InGaSe2 (Pm)
functional: r²SCAN+D3(BJ)
remark: doubtful: it includes the strain energy of another functional's geometry
ΔEf: -0.66 eV per atom

ordered Sn0.5Ge0.5Te2, isolated sheet
functional: WC
electronic DOS in a window of about ±0.4 eV centered on the Fermi energy: 0.702 states/eV per atom

Hf4SnGeSi2O16 (P-4m2), neutral Si-on-Hf antisite (site 3 of 3), 24-atom cell, from the pure elements
functional: r2SCAN
remark: doubtful: it includes the strain energy of another functional's geometry
E_form: 6.49 eV

Cu (Fm-3m), neutral lattice vacancy (VCu), 27-atom supercell, elemental reference states
functional: PBE
remark: doubtful: it includes the strain energy of another functional's geometry
E_form: 1.09 eV
experiment: Cu (fcc, Fm-3m): vacancy formation energy 1.24 eV (positron annihilation)

SiC (Imm2), neutral carbon-on-silicon antisite (CSi) (site 1 of 3), Si-rich environment, 30 atoms per supercell
functional: PBE
E_form: -0.24 eV

YB2C2 (P4/mbm), (101) surface, 5.8 Å film
functional: PBE
electron work function: 3.49 eV

O3-NaCoO2
functional: PBEsol
cell volume per atom: 9.3 Å3/atom

Mo3SSe3Te2 (Cm), isolated sheet, 2 monolayers
functional: HSE06@PBE
remark: doubtful
E_vac − E_CBM: 3.65 eV